{"compound": "ZnCsAs", "space_group": "No. 194", "method": "PBEsol", "remark": "without LO-TO splitting", "highest Γ-point phonon frequency [1/cm]": 233}
{"compound": "ordered AgAlSe₁.₅Te₀.₅", "space_group": "No. 5", "method": "PET-OMAD-S (machine-learned potential)", "remark": "without LO-TO splitting", "highest Γ-point phonon frequency [1/cm]": 345}